Computed values

MACE-MPA-0 (machine-learned potential) run on MnCo₃ in P4/mmm finished: bulk modulus = 156 GPa
DFT (PBEsol) run on InCrFBr₂ in P4/mmm finished: bulk modulus = 48 GPa